Simulation summary

[PBEsol ΔSCF on r²SCAN+rVV10 geometries] bare (-111) surface of monoclinic HfO2, F atom (in C2F3O2; bonded to C; one of 3 alike) of reacted CF3COOH (split into C2F3O2 (on Hf) and H (on O)), adsorbate coverage of 0.76 per nm² (remark: its lab check passed, but had no case like this; other products may be lower): F 1s binding energy (referenced to the vacuum level of the adsorbate-free surface, calibrated to one measured line) = 693.16 eV